DFT results

orthorhombic Ti2O (Pnnm, #58), on the lattice of Zr2O / SCAN+rVV10 / density of states within about 0.2 eV of the Fermi level: 0.581 states/eV per atom
monoclinic InGaAl2N3As (Cm, #8) / PBEsol / formation energy: -0.52 eV per atom
hexagonal KCaYF6 (P-6, #174) / HSE06 / computed band gap: 9.54 eV
monoclinic CsVOBr4 (C2, #5) / r2SCAN+D3(BJ)-ATM (remark: doubtful) / mean electronic relative permittivity: 3.696 / long-wavelength refractive index (mean over directions): 1.923